Simulation summary

DFT (PBE) run on InIr2Dy2 (P4/mbm) finished: formation enthalpy = -0.68 eV atom⁻¹